Simulation summary

1. CsCl-type RuSi in Pm-3m, #221, (110)-oriented surface, sites: 1: RPA, on RPBE's structures E_ads(H) from the RPA -0.12 eV
2. Pd6Ca2Sb in C2/m, #12, (001)-oriented surface: RPA, on RPBE's structures E_ads(H) from the RPA -0.66 eV